First-principles data

[r2SCAN on HSE06 geometries] β-Ga2O3 (space group C2/m), Fe on Ga's site next to Ge on Ga's site, charge +1, spin 5/2, on the Ga site with 4 O at a mean 1.84 Å and the Ga site with 6 O at a mean 2.00 Å, about C1 symmetry, nucleus: Fe with 6 O at 1.93 to 2.22 Å, part of the defect and with the most spin (remark: transition-metal guests' couplings missed their lab check; the orbital term is left out, and may be large): isotropic ⁵⁷Fe hyperfine coupling a = -16.4 MHz, axial ⁵⁷Fe hyperfine coupling b (A∥ = a + 2b) = 0.14 MHz
[PBEsol on HSE06 geometries] Ga1 N1, complex formed by a Fe-on-Ga substitution and Li at an interstitial site (Fe_{Ga}–Liᵢ), charge 0, spin 2, about Cs symmetry, nucleus: Fe with 4 N at 1.97 to 2.15 Å and 1 Li at 2.33 Å, part of the defect and with the most spin (remark: transition-metal guests' couplings missed their lab check; the orbital term is left out, and may be large): isotropic ⁵⁷Fe hyperfine coupling a = -8.40 MHz, axial ⁵⁷Fe hyperfine coupling b (A∥ = a + 2b) = 5.08 MHz
[PBEsol on HSE06 geometries] Al1 N1, Fe-on-Al substitution (FeAl), charge +1, spin 2, about C3v symmetry, nucleus: Fe with 4 N at 1.89 to 1.91 Å, part of the defect and with the most spin (remark: transition-metal guests' couplings missed their lab check; the orbital term is left out, and may be large): isotropic ⁵⁷Fe hyperfine coupling a = -11.3 MHz, axial ⁵⁷Fe hyperfine coupling b (A∥ = a + 2b) = -3.58 MHz